DFT results

Crystal, Symmetry, Case, Functional, Remark, A_iso(⁶⁹Ga) [MHz], Axial hyperfine coupling constant b of ⁶⁹Ga (with A∥ = a + 2b) [MHz]
wurtzite GaN, P63mc, "Cd on Ga's site next to Mg on Ga's site, charge -1, spin 1/2, about Cs symmetry, nucleus: Ga with 4 N at 1.92 to 1.97 Å, 4.43 Å from the atom with the most spin, mean of 2 alike", HSE06, the isotropic part lacks core polarization, -8.89, 0.96